Computed values

F* on Si/Ti-terminated TiSi(210), axes b < c < a, the most weakly bound atom of an adsorbed layer of 10.3 F atoms/nm² (10 per cell), with the others left on the surface, most stable site by rev-vdW-DF2 (remark: metastable, as a structure with a displaced host atom lies lower) => Δz of F from the topmost clean-surface atoms (positive outward) 0.96 Å, distance from the fluorine atom to its nearest titanium neighbor 2.02 Å, distance from F to its nearest F neighbor in the adlayer 2.52 Å, Bader net atomic charge Q(F) -0.71 e
the transition state for diffusion of F into the Al-terminated θ-CuAl2(001) surface, 1.4 F atoms/nm², between its most stable site on the surface and that up to 2.15 Å deep by rev-vdW-DF2 => Δz of F from the topmost clean-surface atoms (positive outward) -0.54 Å, distance from the fluorine atom to its nearest aluminum neighbor 1.94 Å, Bader net atomic charge Q(F) -1.08 e
the transition state for diffusion of F into the Al/Co-terminated CoAl(110) surface, the most weakly bound atom of an adsorbed layer of 4.4 F atoms/nm² (3 per cell), with the others left on the surface, between its most stable site up to 2.15 Å deep and that 2.15 to 4.3 Å deep by rev-vdW-DF2 (remark: the saddle leads to a state with a displaced host atom) => Δz of F from the topmost clean-surface atoms (positive outward) -2.04 Å, distance from the fluorine atom to its nearest cobalt neighbor 1.86 Å, distance from the fluorine atom to its nearest aluminum neighbor 1.91 Å, distance from F to its nearest F neighbor in the adlayer 3.96 Å, Bader net atomic charge Q(F) -0.97 e